First-principles data

| compound | case | theory | remark | shortest pseudocubic lattice parameter [Å] | second-longest pseudocubic lattice parameter [Å] | pseudocubic long-axis length [Å] |
|---|---|---|---|---|---|---|
| polar orthorhombic (Pca21) Hf0.5Zr0.5O2 with Y on 12.5% of the cation sites and compensating vacancies on 3.12% of the O sites | clamped to the polar phase's (001) plane at -2% biaxial strain, in its own lowest orientation, one quasi-random Hf14Zr14Y4O62 cell | DFT-PBEsol | not checked against measurements | 4.971 | 5.141 | 5.287 |
| antipolar orthorhombic (Pbca) HfO2 with Sc on 12.5% of the cation sites and W on 6.25% of the cation sites | stress-free, one quasi-random Hf26Sc4W2O64 cell | DFT-PBEsol | not checked against measurements | 4.977 | 5.035 | 5.203 |